Computed values

optB88-vdW//rev-vdW-DF2 run on reaction HBr* → Br* + H* on Si-terminated C54-TiSi2(111) precovered with 18.4 Si per nm², lateral cell area: 1.36 nm² (remark: the same calculation in rev-vdW-DF2 missed its lab check on clean surfaces' barriers; the surface itself rearranges; the layer rearranges into a lower form than its reference; an adsorbed state may be short-lived; the layer is metastable; a lower path, on which other bonds change too, may exist) finished: activation energy from the adsorbed reactant = 0.52 eV, activation energy of the reverse reaction from the separately adsorbed products = 2.91 eV
RPBE//rev-vdW-DF2 run on the reaction Ru(C2H5)Cp(CO)2* → Ru(cyclo[CCHCHCHCH])(C2H5)(CO)2* + H* on Ru(10-11) finished: activation energy from the adsorbed reactant = 0.51 eV, apparent activation energy relative to the gas-phase reactant = -0.18 eV